a mean-field microkinetic model on rev-vdW-DF2 (worse than guessing on published processes) gives thermal atomic layer deposition of Mo on Mo(110) from MoCl4 and HCOOH, with MoCl4 dosed first (doses: 10 Pa for 2 s then 100 Pa for 10 s, with 5 s purges) (remark: this model missed its lab check; no growth of Mo, with solid MoCl2 favoured; that may be false, as this functional puts deposition too far uphill) a net GPC (Mo, 100 °C) of 0.00 atoms/nm², a net GPC (Mo, 200 °C) of 0.00 atoms/nm², a net GPC (Mo, 300 °C) of 0.00 atoms/nm² and a net GPC (Mo, 400 °C) of 0.00 atoms/nm².